Task: estimate the PBEsol+D3 result for Rb2InBiBr4Cl2 (P1) (remark: doubtful: it includes the strain energy of another functional's geometry).
Answer: formation enthalpy -1.41 eV atom⁻¹

Q: What does PBEsol give for a neutral B interstitial in MgY3Pd4 (P4/mmm) (32-atom cell)?
A: The electronic DOS in a window of about ±0.4 eV centered on the Fermi energy is 0.517 states/eV per atom.

Task: estimate the PBEsol result for AlIn3Ir4Rh4Zn4 (P-43m, #215).
Answer: mean atomic volume 14.5 Å^3/atom

Task: estimate the LDA result for MgNiSc (P-62m, #189).
Answer: electronic DOS in a window of about ±0.2 eV centered on the Fermi energy 0.936 states/eV per atom

Task: estimate the vdW-DF2 result for Ti2Co (Fd-3m).
Answer: formation enthalpy -0.30 eV atom⁻¹

Q: What does SOGGA11 give for Fe substituting for Ni (12-fold site) in ZrNi5Si (P4/mmm) (1 in 20)?
A: The electronic DOS in a window of about ±0.4 eV centered on the Fermi energy is 0.464 states/eV per atom.

Task: estimate the PET-OMAD-S (machine-learned potential) result for C2Ga2NbZr3 (P3m1, #156).
Answer: c44 94.11 GPa, Poisson's ratio (Voigt–Reuss–Hill average) 0.237, longitudinal sound velocity vl (polycrystalline) 5.934 km/s, shear sound speed (polycrystalline) 3.482 km/s and θD from elastic constants 457.2 K

Task: estimate the HSE06 result for ordered Mg0.25Zn0.75O(010) (Cmcm, #63) (7.8 Å thin film).
Answer: electron affinity 4.36 eV

Task: estimate the PBEsol result for Bi5Sb7(010) (Cm, #8) (19.9 Å thin film).
Answer: electron affinity 4.06 eV

Task: estimate the r2SCAN+rVV10 result for BaCrCuTe3(010) (P21/m, #11) (6.3 Å thin film).
Answer: largest atomic spin magnetic moment 3.593 μB

Q: What does r²SCAN give for substitutional Li on the Al site in AlC3Nb4 (P63/mmc, #194) (12.5% Li-doped)?
A: The electronic DOS in a window of about ±0.4 eV centered on the Fermi energy is 0.260 states/eV per atom.

Q: What does HSE06 give for AsSc2(10-10) (P-62m, #189) (6.3 Å thin film)?
A: The electronic DOS in a window of about ±0.2 eV centered on the Fermi energy is 0.534 states/eV per atom.

Q: What does HSE06 give for Mg3O2S3SeTe2Zn5 (Pmm2, #25) (remark: doubtful: it includes the strain energy of another functional's geometry)?
A: The formation enthalpy is -1.10 eV atom⁻¹.

Task: estimate the TASK result for substitutional Ag on the Ti site in geikielite (magnesium titanate) (R-3, #148) (1 in every 8 substituted).
Answer: cell spin magnetic moment 1 μB and largest atomic spin magnetic moment 0.338 μB

Task: estimate the LDA result for a neutral In vacancy defect (next to 2 N) in As3In4N (Amm2, #38) (vs. pure elements, 32 atoms/cell) (remark: doubtful: it includes the strain energy of another functional's geometry).
Answer: formation energy E_f 2.43 eV

Task: estimate the HSE06 result for MnNi2Al3 (P4/mmm).
Answer: electronic DOS in a window of about ±0.4 eV centered on the Fermi energy 0.319 states/eV per atom, near-EF spin polarization -7.41 % and largest atomic spin magnetic moment 3.800 μB